DFT results

With DFT (r2SCAN), we obtain for AlGa2P2As in Cm, No. 8 ([100] axis strained uniaxially by +0.8%) (remark: without LO-TO splitting) a highest-frequency Γ mode without LO–TO splitting of 433 cm^-1.
Calculations on NiTiGe in Pnma, No. 62 (ε_biax = +1.5% in the (001) plane) with PET-OMat-S+D3(BJ) (machine-learned potential) (remark: without LO-TO splitting) yield a highest-frequency Γ mode without LO–TO splitting of 315 cm^-1.